DFT results

PBEsol on HSE06 geometries gives the model's 8 Hf atoms bonded to seven O in the amorphous HfO2 in a stack of HfO2/GaAs(110) interface (remark: atoms' shifts narrowly missed their lab check; one small model of the interface; the frozen core made Hf's shifts 21% too large in test molecules) a mean initial-state Hf 4f binding-energy shift (relative to the mean line inside the amorphous HfO2) of 0.08 eV, a lowest initial-state Hf 4f binding-energy shift (relative to the mean line inside the amorphous HfO2) of -0.09 eV and a highest initial-state Hf 4f binding-energy shift (relative to the mean line inside the amorphous HfO2) of 0.31 eV.